First-principles data

Q: What does Slack's formula on r2SCAN's elastic constants give for arsenopyrite-type FeAsTe?
A: The lattice thermal conductivity estimated with the Slack equation at 300 K is 29.1 W m⁻¹ K⁻¹.

Task: estimate the Slack's formula on r2SCAN's elastic constants result for Ca16N8BrF7 [No. 2].
Answer: lattice thermal conductivity estimated with the Slack equation at 300 K 4.0 W m⁻¹ K⁻¹

Q: What does Slack's formula on r2SCAN+rVV10's elastic constants give for ordered Mg0.5Hg0.5O [No. 166]?
A: The lattice thermal conductivity estimated with the Slack equation at 300 K is 0.4 W m⁻¹ K⁻¹.

Task: estimate the Slack's formula on r2SCAN+U's elastic constants result for dimolybdenum trioxide [No. 167].
Answer: lattice thermal conductivity estimated with the Slack equation at 300 K 3.5 W m⁻¹ K⁻¹

Task: estimate the Slack's formula on r2SCAN's elastic constants result for HgWO4 [C2/c].
Answer: lattice thermal conductivity estimated with the Slack equation at 300 K 2.1 W m⁻¹ K⁻¹